DFT results

a free-standing (101) film of 8 cation layers cut from polar orthorhombic (Pca21) ZrO2, polar axis c, 1×2 cell, with 3 × (OH⁻ added on the positive face and H⁺ added on the negative face) per 74 Å² cell / one-shot HSE06 on r²SCAN+rVV10 orbitals and geometries (remark: not checked against measurements; sensitive to the arrangement of H; the k-mesh can miss a band edge) / ionisation energy E_I on the P+ side: 6.97 eV / IP (P⁻ surface): 6.05 eV / electron affinity χ of the positively poled surface: 2.29 eV / E_ea (negatively polarised face): 1.37 eV / theoretical energy gap (counting any surface states): 4.68 eV
vacuum-separated HfO2 (011) slab containing 3 cation planes and constructed from the nonpolar orthorhombic structure (space group Pbcn), Miller indices referred to a 4.9 × 5.7 × 5.2 Å cell, clean surface / one-shot HSE06 on r²SCAN+rVV10 orbitals and geometries (remark: not checked against measurements; the film left that phase as it relaxed, and what it became depends on the search; the k-mesh can miss a band edge) / energy from the valence band maximum to the vacuum level (average of both surfaces): 8.65 eV / electron affinity referenced to the mean vacuum level of the two surfaces: 3.04 eV / theoretical energy gap (counting any surface states): 5.61 eV
unsupported 12-cation-layer Hf0.5Zr0.5O2 (-101) slab cleaved from the monoclinic P21/c phase, layered order with Hf and Zr each on every other plane, no surface passivation / one-shot HSE06 on r²SCAN+rVV10 orbitals and geometries (remark: this method missed its lab check; the k-mesh can miss a band edge) / ionisation potential from the bulk valence band maximum averaged over the two faces: 7.62 eV